Calculated properties

According to PBE0-D3(BJ)/SMD//B3LYP-D4, NH2OH-induced Si-O bond rupture in the Si(OSiH3)F2-OSiH3 cluster model of SiO2 in aqueous media with the reagent's O as the donor atom (3 extra explicit H2O, [etchant] = 1 M, associative pathway) (remark: this method missed its lab check) has a ΔG‡(25 °C, largest rise from reactants or any earlier minimum) of 51.9 kJ mol⁻¹.
At the HSE06-D3(BJ)//r²SCAN+rVV10 with a ωB97M-V cluster correction level, the etch step (*Ge)(*Si)(*SiF)GeF + HF(g) → (*Si)(*SiF)GeF2 + *GeH (HF breaking the Ge-Ge back bond) on Si0.5Ge0.5(100)-(2×1), with one F on each dimer atom (at the Ge that starts bonded to F at 1.75, Si at 2.40, Si at 2.47 and Ge at 2.43 Å, whose 2.43 Å bond breaks, 1.22 nm² cell) (remark: not checked against measurements; one random arrangement of the alloy) shows an adsorption energy E_ads before reaction (negative = exothermic) of -0.49 eV and a ΔE (separated reactants → product) of 0.31 eV.
At the rev-vdW-DF2 level, H2* → 2 H* on Ru(0001) with 2.5 nm⁻² of preadsorbed MeCp (supercell area of 1.59 nm²) shows a stretched H–H distance of the dissociating bond in the transition state of 1.06 Å, a transition-state imaginary-mode wavenumber with immobile slab atoms, sign dropped of 461 cm^-1 and a net Bader charge of the adsorbate at the transition state of -0.14 e.
At the HSE06 on r²SCAN geometries level, interstitial H at the perfect screw dislocation in GaAs (space group F-43m) (Burgers vector 1/2⟨110⟩, line along ⟨110⟩, core structure: glide set, reconstructed with a double period, one defect per 16.0 Å of line) (remark: the same calculation in r2SCAN missed its lab check in Si) shows a dislocation binding energy for a Fermi level 0.17 eV above the valence band maximum, positive if attractive of 1.39 eV and a dislocation binding energy for a Fermi level 1.16 eV above the valence band maximum, positive if attractive of 1.55 eV.
According to r²SCAN+rVV10, one V atom on free-standing monolayer 1H-MoS2 with Re in place of one Mo (where it lands) (remark: this method missed its lab check) has an out-of-plane distance from the center plane of the sheet of 2.76 Å.
At the optB88-vdW on rev-vdW-DF2 geometries level, an ordered monolayer of the carboxylic acid C7HF5O2 (R-COOH → RCOO* + ½ H2, R = pentafluorophenyl) on clean Ir(111) (coverage 2.62 molecules nm⁻², 1 per surface cell) (remark: not checked against measurements; noisy by about 0.05 eV) shows a work function of the bare surface of 5.77 eV.
At the PBEsol on rescaled r²SCAN geometries level, an unsupported nanowire of diameter 0.59 nm with its axis along [10-10], made of hexagonal Ti (space group P6_3/mmc) (8 atoms in one repeat length) (remark: partly reconstructed from the ideal cut) shows a max. site magnetic moment of 0.44 Bohr magnetons, a min. on-site moment μ_min (negative if antiparallel to μ_max) of -0.10 Bohr magnetons and a signed sum of atomic magnetic moments in the 8-atom cell of 0.89 Bohr magnetons.
At the HSE level, orthorhombic LiIr3 intermetallic (space group Imm2) (remark: not checked against measurements) shows a SF, summed over both spins of 38.6 Å⁻², a Fermi velocity averaged over the Fermi surface of 7.62 ×10⁵ m/s and an electronic density of states at the Fermi energy, N(EF) of 0.481 states/(eV atom).
At the r²SCAN level, interstitial Sn in H-free amorphous SiOC at 9% C (charge 0 e, most stable site in each amorphous cell, cell-averaged) (remark: the glass is a bond-switching model) shows a Bader charge of Sn of 1.14 e and a total magnetic moment of 0.0 Bohr magnetons.
At the PBEsol on HSE06 geometries level, antisite indium on the phosphorus sublattice in zinc-blende InP (charge +3, spin 1/2, about Cs symmetry, nucleus: In with 3 In at 2.87 to 3.06 Å and 2 P at 3.00 to 3.30 Å, part of the defect and with the most spin) (remark: this charge is never the stable one) shows an integrated spin magnetization in the atom's Voronoi volume of 0.240 electrons.
At the r²SCAN level, a Zn atom (bonded to 5 O; to 4 O without the defect; 3.94 Å from the defect) at an O vacancy (charge +2; the missing O was bonded to 1 Ga and 2 Zn; nearest metals Zn at 2.4 Å, Ga at 2.4 Å, Zn at 3.0 Å, Zn at 3.2 Å and Zn at 3.5 Å) in Ga-Zn-O in the amorphous phase (Ga:Zn at. ratio 1:2) (remark: such values missed their lab check; a learned potential made the glass) shows a nuclear quadrupole coupling constant C_Q of ⁶⁷Zn of 25.2 MHz and an electric field gradient asymmetry parameter of 0.67.
At the ωB97M-V//ωB97X-D3(BJ) level, the reactant complex of the gas-phase insertion Mo((CH3)3CN)2Cl2 + SiCl2 → Mo((CH3)3CN)2(SiCl3)Cl (spin singlet) (remark: not checked against measurements) shows a ΔH(298 K) relative to separated reactants of -44.1 kJ mol⁻¹.
At the harmonic transition-state theory on optB88-vdW//rev-vdW-DF2 level, the reaction Al(N(CH3)2)* + H* → Al* + HN(CH3)2* on Al-terminated NiAl(100) (remark: the same calculation in rev-vdW-DF2 missed its lab check on barriers; the saddle is only one stage's, and another may be higher; DFT didn't follow the whole path) shows a log10 of the forward rate constant in site⁻¹ s⁻¹ at 200 °C and unit coverages of -1.5, a log10 of the forward rate constant in site⁻¹ s⁻¹ at 300 °C and unit coverages of 1.3, a log10 of the forward rate constant in site⁻¹ s⁻¹ at 400 °C and unit coverages of 3.2 and a lg(k_rev/s⁻¹) at 300 °C, site-normalised, unit coverages of 4.5.
At the r²SCAN ΔSCF level, the nearest metal to an H on metal at an O vacancy holding one H (charge -1; with two electrons trapped on metals) in In-Ga-O in the amorphous phase (In:Ga at. ratio 1:1) (remark: not checked against measurements; a learned potential made the glass; most sites may ionize in a larger cell; some sites aren't minima in HSE06; most sites are probably less stable than at charge +1) shows a site-to-site variation (1σ) in the In 3d core-level shift across the 12 sites where the atom in question is In of 0.24 eV.
At the rev-vdW-DF2 level, a bilayer of α-In2Se3-type In2S3 (fourfold side up) on α-In2Se3-type In2S3 (fourfold side down) in AbBcA BaCcB stacking (under a vertical pressure of 8 GPa, sites lettered from the bottom, anions in capitals) (remark: not checked against measurements; a layer's own planes slip at some shifts, so it may keep its form only by symmetry) shows a perpendicular distance between facing atomic planes of neighbouring layers of 2.262 Å, a change in electrostatic potential from the bottom vacuum to the top vacuum of 30.1 mV, an interlayer C-mode frequency (rigid-layer approximation) of 33.4 cm^-1, a layer-breathing phonon frequency with the layers treated as rigid of 55.7 cm^-1 and an electrostatic potential offset Δφ of the upper layer relative to the lower (averaged over atomic positions) of 28.1 mV.
According to LAK on r²SCAN geometries, an O atom (bonded to 2 In and 2 Zn; to 2 In and 1 Zn without the defect; 3.45 Å from the defect) at interstitial H (charge -1; as H on metal; nearest metals Ga at 1.6 Å, In at 2.1 Å, In at 2.9 Å, Zn at 3.4 Å and Ga at 3.7 Å) in amorphous phase of In-Ga-Zn-O with 2:1:3 cation stoichiometry (remark: such values missed their lab check; a learned potential made the glass; usually not the lowest form at this charge; includes a lasting rearrangement of the glass; the sign means little, as η is near 1) has a ¹⁷O NMR quadrupolar coupling parameter C_Q of -2.61 MHz.